Simulation summary

crystal; space group; system; theory; result; experiment
GeSiO4; P2, #3; -; MACE-MPA-0+D3(BJ) (machine-learned potential); volume 13 Å³ per atom; -
Ti2OS2(11-20); P-6m2, #187; 10.0 Å thick; PBEsol; "mean distance to the nearest neighbour 2.162 Å; distance between the film's outermost nuclei 8.736 Å; shortest distance between two atoms 1.787 Å"; -
Ti2CrN3; Immm, #71; -; optB86b-vdW; net magnetic moment 0.3 μB per atom; -
In2GaN3; P3m1, #156; -; LDA; calculated gap between filled and empty levels 0.050 eV; -
PtNi2; P-3m1; Ag substituting for Ni, under -3% of biaxial strain in the (0001) plane ({111} on the underlying cubic axes), 25% Ag; PBEsol; "lattice constant a 2.550 Å; lattice constant c 6.613 Å; mean distance from the doped site to its 12 nearest neighbours 2.679 Å; change in volume per atom 5.112 %"; -
wurtzite GaP; P63mc; (11-20) surface, 7.8 Å film; PBEsol+D3(BJ); electron affinity 3.9 eV; GaP (F-43m): electron affinity 4 eV (300 K)
MnZnOS; P3m1, #156; -; PET-OMat-S (machine-learned potential); volume 17 Å³ per atom; -
Cd8SeS3Te4; P3m1, #156; -; HSE06; calculated band gap 1.0 eV; -